1. (2×1) phase of Br-covered Si(001), reaction H(g) + Br* → HBr(g) (abstraction by a radical) at a surface Si atom, 2.36 nm² simulation cell: HSE06-D3(BJ)//r2SCAN+rVV10 with a ωB97M-V cluster correction (remark: r2SCAN+rVV10 missed its lab check on barriers) ΔE‡ (from the adsorbed state) 0.33 eV, ETS − E(separated reactants) 0.33 eV, barrier for the back reaction of the adsorbed products 0.87 eV, overall kinetic barrier for reaction and desorption (largest cumulative climb between any state and a later one) 0.33 eV
2. OH-terminated α-cristobalite SiO2(101) (4.9 single silanols/nm²), etch step (*CH2)2(*O)SiF + H2O(g) → (*CH2)(*O)SiF(OH) + *CH3 (H2O breaking the Si-C back bond; CH2 in place of two of the site's O neighbours), in-plane supercell area: 1.63 nm2: ωB97M-V//r2SCAN+rVV10 with a CCSD(T) cluster correction (remark: r2SCAN+rVV10 missed its lab check on barriers) barrier height measured from the adsorbed state 2.37 eV, ETS − E_separated reactants 1.83 eV, activation barrier in the reverse direction 2.41 eV
3. Si0.5Ge0.5(100)-(2×1) with one H per dimer atom, etch step (*Ge)2Ge(OH)2 + H2O(g) + H2O(g) → (*Ge)Ge(OH)3 + *GeH + H2O(g) (H2O breaking the Ge-Ge back bond, with a second H2O as the proton's relay; once the site has reacted with 1 H2O), in-plane supercell area: 1.22 nm2: RPBE//r2SCAN+rVV10 (remark: r2SCAN+rVV10 missed its lab check on barriers; a lower path may exist; one random arrangement of the alloy) barrier height measured from the adsorbed state 2.30 eV, ETS − E_separated reactants 1.90 eV, ETS − E_products(ads) 1.29 eV
4. bare (111) face of copper, reaction SiH3(NiPr2) → C6H16NSi* + H* (by C-H scission; SiH3(NiPr2) = (diisopropylamino)silane), 0.88 nm² periodic slab model: r2SCAN+rVV10 (remark: this method missed its lab check on barriers) barrier height measured from the adsorbed state 1.08 eV, energy of the transition state with respect to the separated reactants -0.15 eV
5. amorphous Si3N4 with 4.3 NH2 and 4.3 NH per nm², reaction N-H* + Mo(NtBu)2(NMe2)2 → N-Mo(NtBu)2(NMe2)* + HNMe2 (Mo(NtBu)2(NMe2)2 = bis(tert-butylimido)bis(dimethylamido)molybdenum) at a full inhibitor layer of acetylacetone (enol) (bound by Hacac + NH2* → C5H7O2* + NH3; 3.4 per nm²), 1.16 nm² cell: HSE06-D3(BJ)//r2SCAN+rVV10 (remark: not checked against measurements; crowded by its periodic images; from a constrained structure, not a true saddle; its edge-sharing tetrahedra may be unusually reactive; one patch of a glass that a learned potential made; the slab has a lower form) barrier height measured from the adsorbed state 7.63 eV
6. Sc-substituted GaN(0001) (one Sc at the closest equivalent top-layer position with no bond to the reaction site, surface otherwise H-covered), reaction CH3* + H* → CH4(g) (recombinative desorption) at two neighbouring top atoms (Ga-CH3 and Ga-H), H on 3 of every 4 surface atoms, 1.05 nm² slab cell: RPBE//r2SCAN+rVV10 (remark: r2SCAN+rVV10 missed its lab check on barriers; the surface rearranged as it relaxed) energy barrier 3.36 eV, barrier for the back reaction of the adsorbed products 0.70 eV
7. AlN(0001) with a mixed 3:1 NH2:NH3 termination, one group on every top Al atom, reaction N-H* + Hf(NMe2)4 → N-Hf(NMe2)3* + HNMe2 (Hf(NMe2)4 = tetrakis(dimethylamido)hafnium), 1.00 nm² periodic slab model: r2SCAN+rVV10 (remark: this method missed its lab check on barriers; crowded by its periodic images; the polar slab has an unscreened field) barrier height measured from the adsorbed state 0.66 eV, energy of the transition state with respect to the separated reactants -0.13 eV
8. clean Si(001)-2×1 with a single Ga atom immediately beneath the site, reaction SiH3CH3(g) → SiH2CH3* + H* (dissociative adsorption) at the two atoms of one dimer (bare Si and bare Si), 2.36 nm² simulation cell: r2SCAN+rVV10 (remark: this method missed its lab check on barriers) ΔE‡ (from the adsorbed state) 0.34 eV, ETS − E(separated reactants) -0.25 eV, ΔE‡_rev 2.06 eV, overall barrier height, largest energy difference between any state and a later, higher one 0.34 eV
9. clean Si0.75Ge0.25(001)-(2×1) strained to Si (−1.0%), reaction PH3(g) → PH2* + H* (dissociative adsorption) at the two atoms of one dimer (bare Ge and bare Ge), 2.36 nm² simulation cell: r2SCAN+rVV10 (remark: this method missed its lab check on barriers; one random arrangement of the alloy; the adsorbed state is at another site) ΔE‡ (from the adsorbed state) 1.10 eV
10. bare (110) face of tungsten, reaction HfCp2Me2 → Hf(C5H5)2Me* + Me* (HfCp2Me2 = bis(cyclopentadienyl)dimethylhafnium) at a full inhibitor layer of butylphosphonic acid (bound by BuPO3H2 → PC4H10O3* + ½ H2; 5.4 per nm²), less one molecule per cell,, 1.48 nm² periodic slab model: optB88-vdW//r2SCAN+rVV10 (remark: not checked against measurements; from a constrained structure, not a true saddle; its electronic state is in doubt; the inhibitors move aside, over an unknown barrier; the reference layer relaxed to a lower form) barrier height measured from the adsorbed state 6.19 eV
11. aminated monoclinic HfO2(001), with 3.8 bridging NH2 and 3.8 bridging OH per nm², etch step *Hf + *NH2 + HF(g) + H2O(g) → *Hf-F + H2O(g) + NH3(g) (HF turning NH2 into NH3, with H2O as the proton's relay), in-plane supercell area: 1.06 nm2: rev-vdW-DF2//r2SCAN+rVV10 (remark: not checked against measurements; the surface is metastable, as it has a lower form) barrier height measured from the adsorbed state 0.09 eV, ETS − E_separated reactants -0.94 eV, ETS − E_products(ads) 1.01 eV
12. fluorinated (110) surface of rutile GeO2 carrying 5.6 F/nm² in terminal positions and 5.6 F/nm² in bridging positions, etch step *GeF + *O + HF(g) + H2O(g) → *GeF-F + *O-H + H2O(g) (HF splitting its H-F bond over GeF and O, with H2O as the proton's relay), in-plane supercell area: 1.07 nm2: RPBE//r2SCAN+rVV10 (remark: not checked against measurements; a higher saddle may lie on the way; other bonds change too; sensitive to the slab's thickness) barrier height measured from the adsorbed state 1.23 eV, ETS − E_separated reactants 0.96 eV, reverse barrier from an intermediate 0.29 eV, overall barrier height with desorption, max(Ej − Ei) for state j after state i 1.23 eV
13. α-AlF3(01-12) with one extra AlF3 formula unit, ligand transfer F* + GaCl3 → Cl* + GaFCl2, which hands Cl to the added Al atom (originally bonded to 5 F), in-plane supercell area: 1.92 nm2: RPBE//r2SCAN+rVV10 (remark: r2SCAN+rVV10 missed its lab check on barriers; a higher saddle may lie on the way; a lower path may exist; the barrier may be largely the molecule's release from another site; this method's largest rise lies between other states) barrier height measured from the adsorbed state 1.07 eV, ETS − E_separated reactants 0.65 eV, ETS − E_products(ads) 0.39 eV, overall barrier height with desorption, max(Ej − Ei) for state j after state i 1.24 eV
14. Cu2O(100) with a bridging OH density of 5.6 nm⁻², as a model of the native oxide on Cu, reaction [C6H6N]* + MoCl5 → Cl* + [C6H6N]MoCl4 at a full inhibitor layer of aniline (bound by aniline + OH* → C6H6N* + H2O; 4.2 per nm²), less one molecule per cell,, 1.43 nm² periodic slab model: optB88-vdW//r2SCAN+rVV10 (remark: not checked against measurements; a structure isn't fully relaxed; from a constrained structure, not a true saddle; the adsorbed precursor is ionized, so this holds only at about one per cell) barrier height measured from the adsorbed state 1.64 eV
15. fluorine-passivated β-Ga2O3(010) with 11.6 fluorine atoms per nm², ligand transfer F* + SiCl4 → Cl* + SiFCl3, which hands Cl to a top Ga atom (originally bonded to 3 F and 2 O; already with 1 Cl in place of as many F), in-plane supercell area: 1.37 nm2: RPBE//r2SCAN+rVV10 (remark: r2SCAN+rVV10 missed its lab check on barriers; a lower path may exist; the surface is metastable, as it has a lower form) barrier height measured from the adsorbed state 1.11 eV, ETS − E_separated reactants 1.77 eV, ETS − E_products(ads) 1.61 eV, overall barrier height with desorption, max(Ej − Ei) for state j after state i 1.77 eV
16. Ge(100)-(2×1):H with one H per dimer atom, etch step (*Ge)2(*GeH)GeH + H2O(g) + H2O(g) → (*Ge)2GeH(OH) + *GeH2 + H2O(g) (H2O breaking the Ge-Ge dimer bond, with a second H2O as the proton's relay), lateral cell size: 1.28 nm²: HSE06-D3(BJ)//r2SCAN+rVV10 (remark: r2SCAN+rVV10 missed its lab check on barriers) barrier height ΔE‡ above the adsorbed pre-reaction complex 1.17 eV, energy of the transition state with respect to the infinitely separated reactants 0.64 eV, transition-state energy relative to the adsorbed products 0.86 eV, overall barrier height (greatest energy of any state above any preceding one, desorption steps included) 1.17 eV
17. bare α-Al2O3(0001), etch step *OH + *OH → *O + H2O(g) (H2O forming from OH and a neighbouring OH; once the site has reacted with 2 HF), 1.37 nm² cell: r2SCAN+rVV10 (remark: not checked against measurements; the initial surface may have a lower form) reaction barrier 1.55 eV, ETS − E_products(ads) 0.03 eV
18. Pt(111) at a terrace loading of 0.9 F/nm², etch step *PtF4 + *F → PtF5(g) (the Pt is an adatom, and takes F from the terrace), in-plane supercell area: 1.07 nm2: rev-vdW-DF2//r2SCAN+rVV10 (remark: not checked against measurements; its electronic state is in doubt) ΔE‡ relative to the initial state 0.88 eV, ETS − E_products(ads) 0.53 eV
19. fluorinated bixbyite In2O3(111), with 3.4 F per nm², ligand transfer F* + SiHCl(CH3)2 → Cl* + SiHF(CH3)2, which hands Cl to a top In atom (originally bonded to 3 O and 3 F), 1.78 nm² cell: rev-vdW-DF2//r2SCAN+rVV10 (remark: r2SCAN+rVV10 missed its lab check on barriers) barrier height measured from the adsorbed state 0.80 eV, ETS − E_separated reactants 0.43 eV, ETS − E_products(ads) 1.60 eV, overall barrier height with desorption, max(Ej − Ei) for state j after state i 0.80 eV
20. otherwise pristine Si(001)-2×1 surface except for one C atom located just underneath the site, reaction BH2* → BH* + H* (decomposition of an adsorbed fragment; the group's H moves to a surface Si atom that is three or more bonds from its site, and its B atom bonds to a surface Si atom that is two bonds from its site) at the two atoms of one dimer (Si-BH2 and Si-H), 2.36 nm² simulation cell: RPBE//r2SCAN+rVV10 (remark: r2SCAN+rVV10 missed its lab check on barriers; the surface rearranged as it relaxed) energy barrier 0.87 eV, ΔE‡_rev 1.03 eV
21. H-covered Ge0.875Sn0.125(001)-2×1, strained to the lattice of Ge (−1.9%), reaction H* + H* → H2(g) (recombinative desorption) at neighbouring atoms of two dimers in one row (Ge-H and Ge-H), 2.56 nm² cell: r2SCAN+rVV10 (remark: this method missed its lab check on barriers; one random arrangement of the alloy) energy barrier 1.49 eV, barrier for the back reaction of the adsorbed products 0.07 eV
22. amorphous InGaZnO4 with 6.9 OH/nm², reaction O-H* + Hf(NMe2)4 → O-Hf(NMe2)3* + HNMe2 (first ligand exchange), 1.16 nm² simulation cell: rev-vdW-DF2//r2SCAN+rVV10 (remark: r2SCAN+rVV10 missed its lab check on barriers; a barrierless path may exist; a higher saddle may lie on the way; a lower path may exist; a more strongly bound state lies off this path; one patch of a glass that a learned potential made) ΔE‡ (from the adsorbed state) 0.38 eV
23. clean GaN(000-1)-2×2 with Ga adatoms, reaction N2H4(g) → N2H3* + H* (dissociative adsorption; N2H3 goes to the Ga adatom and H to the N rest atom) at an adatom and the nearest rest atom (bare Ga and bare N), 1.05 nm² cell: RPBE//r2SCAN+rVV10 (remark: r2SCAN+rVV10 missed its lab check on barriers) ΔE‡ (from the adsorbed state) 0.36 eV, ETS − E(separated reactants) -0.71 eV, ΔE‡_rev 1.54 eV
24. 0.50 ML O/Mo(110) in the (2×1) phase (3-fold hollow sites), reaction Hf(NMe2)4 → C8H23HfN4* + H* (by C-H scission, with the H going to the surface's O; Hf(NMe2)4 = tetrakis(dimethylamido)hafnium), 1.12 nm² periodic slab model: optB88-vdW//r2SCAN+rVV10 (remark: r2SCAN+rVV10 missed its lab check on barriers; crowded by its periodic images; other bonds change too; the adsorbed molecule has a nearly broken bond) barrier height measured from the adsorbed state 1.40 eV